DFT results

trigonal ordered Sr<sub>0.5</sub>Ca<sub>0.5</sub>AgBi (P3m1); HSE06+D3; atomic volume: 25.9 Å³/atom
orthorhombic FO<sub>7</sub>Ta<sub>3</sub> (Cmm2); the Bethe-Salpeter equation (on r2SCAN's bands); E<sub>b</sub>^BSE (lowest singlet exciton): 0.234 eV; E(first non-dark singlet) − E(S<sub>1</sub>): 234 meV; singlet–triplet energy gap ΔE<sub>ST</sub>: 1.1 meV
monoclinic FeLi<sub>2</sub>O<sub>3</sub> (C2/m); r2SCAN+U; atomic volume: 8.6 Å³/atom
tetragonal Cs<sub>2</sub>Li<sub>2</sub>Te<sub>4</sub>Ti (P4<sub>2</sub>/mcm); GGA-PBE; ΔH<sub>f</sub>: -1.02 eV atom⁻¹
trigonal CoF<sub>6</sub>LiPd (P-31c); r2SCAN meta-GGA; decomposition energy (negative if stable): -17 meV/atom
orthorhombic Ba<sub>2</sub>CrKTe<sub>5</sub> (Cmcm); r2SCAN+rVV10; atomic volume: 33.6 Å³/atom
Cr5SBr8 (C2/m), element: Cr; r2SCAN+U+V (U and V by linear response); r2SCAN+U+V band gap: 3.33 eV
tetragonal Ag<sub>2</sub>BaSe<sub>4</sub>Si (I-42m); HSEsol; theoretical bandgap: 1.16 eV [observed: band gap = 1.83 eV (tetragonal)]
LiGa (P63/mmc); r2SCAN meta-GGA; B<sub>0</sub>: 45 GPa
Na4Li11Nb5O20 (P2/c); HSE06 hybrid DFT; magnetic moment: 0.00 Bohr magnetons per atom
monoclinic F<sub>7</sub>LiNiV (C2); r2SCAN+U; ΔH<sub>f</sub>: -2.84 eV atom⁻¹
AuCu3-type In<sub>3</sub>Y; r2SCAN meta-GGA; density: 7.33 g/cm^3; energy of cohesion: 3.36 eV atom⁻¹; total density of states (TDOS) at E<sub>F</sub>: 0.49 per eV per atom